DFT results

Formula; Space group; Theory; Result
Li3Fe4CrO8; C2/m; r²SCAN+U; site moments (Cr) -2.44 μB
NiRh2; Immm; r2SCAN; "site moments (Ni) 0.82 μB; site moments (Rh) 0.48 μB"
Ce6PuO12; R-3; r²SCAN+U; "site moments (Ce) 0.64 μB; site moments (Pu) 3.57 μB"
MnFe3Nb8O24; P1; r²SCAN+U; site moments (Mn) -4.19 μB